First-principles data

Bi2GeS4 [Pnma, orthorhombic] by Meep, on r²SCAN with the gap of HSE06 → 365 nm extinction ratio as a wire-grid polarizer 38.6 dB, TM transmittance of the wire-grid polarizer at 365 nm 58 %
HgLiPS4 [I-4, tetragonal] by r²SCAN+rVV10 → incompressibility 35 GPa